Simulation summary

the aqueous cleavage of the Y-O bond of YCl2(H2O)-OY(OH)2(H2O) (a cluster model of Y2O3) by HF, 3 further explicit waters, etchant at 1 mol/L, a path on which the metal first binds the new group | ωB97M-V/SMD//B3LYP-D4 (remark: this method missed its lab check; includes the metal's uptake of water; the metal may hold too few waters; forms with a further bridge, which can be much lower, were left out) | relative electronic energy of the product complex (separated reactants set to zero): -166.4 kJ mol⁻¹
a free-standing (110) film of 8 cation layers cut from monoclinic (P21/c) HfO2, bare | one-shot HSE06 on r2SCAN+rVV10 orbitals and geometries (remark: not checked against measurements; the k-mesh can miss a band edge) | bulk-referenced electron affinity (average of the two surfaces): 1.17 eV